Simulation summary

| crystal | symmetry | observed | functional | bulk modulus [GPa] |
|---|---|---|---|---|
| Ba2PbSnSe3S | Pm | - | DFT-PBEsol | 42 |
| CdYSn2 | P4/mmm | - | DFT-PBEsol | 67 |
| CaZnLaAg | P4mm | - | DFT-PBEsol | 45 |
| CaZnO2 | P4/mmm | - | MACE-MPA-0 (machine-learned potential) | 115 |
| In4AlGaN6 | Pm | - | SevenNet-0 (machine-learned potential) | 135 |
| GdNiAs | P63/mmc | - | DFT-r2SCAN | 114 |
| Mg2Pt6C | Fm-3m | - | PET-MAD-S 1.6 (machine-learned potential) | 164 |
| Zn3IrAu2 | P4/mmm | - | MACE-MPA-0 (machine-learned potential) | 137 |
| BaSrTa4O12 | P2/m | - | HISS | 140 |
| YNiP2 | I-4m2 | - | DFT-HSE06 | 128 |
| TaNiAs | P6_3/mmc | - | DFT-HSE06 | 216 |
| Mg2Pt4Ag2B | I4/mmm | - | PET-OMAD-S (machine-learned potential) | 155 |
| Ba2Cd2As2O | I4/mmm | - | DFT-r2SCAN | 47 |
| MgO | P6_3/m | MgO (cubic, Fm-3m): bulk modulus 160 GPa | PET-OMAD-S (machine-learned potential) | 93 |
| B4N2PAs | P3m1 | - | PET-OMat-S (machine-learned potential) | 192 |
| TiPd6In | P4/mmm | - | DFT-PBEsol | 187 |
| LiAgGa2Se4 | I-4 | - | N12 | 45 |
| NaHgBiBr3Cl3 | P1 | - | DFT-PBEsol | 10 |
| BaCaCu2P2 | P-3m1 | - | DFT-PBEsol | 74 |
| MgGa2Se4 | P-42m | - | HISS | 45 |
| Li2TaNbO6 | R3 | - | PET-OMAD-S (machine-learned potential) | 120 |
| Hf2ZrTiO8 | Cmmm | - | DFT-PBEsol | 223 |
| MgHfZrPd | P4mm | - | PET-OMat-S (machine-learned potential) | 77 |
| Na2In2SeTe3 | C2 | - | optPBE-vdW | 21 |
| Ba2NiSbO6 | Fm-3m | - | DFT-PBEsol | 151 |
| CsHgSb | R3m | - | DFT-PBEsol | 21 |
| In2Ga2P2SbAs | P2 | - | DFT-PBEsol | 62 |
| PbMg3Se2Te2 | Amm2 | - | DFT-PBEsol | 37 |
| Na2AsPS4 | P1 | - | DFT-PBEsol | 19 |
| Ru2AuAl3 | Cmmm | - | SevenNet-l3i5 (machine-learned potential) | 172 |
| Be2Zn2Se3Te | R3m | - | PET-OMAD-S (machine-learned potential) | 63 |
| BiInO2S | P4mm | - | SevenNet-l3i5 (machine-learned potential) | 80 |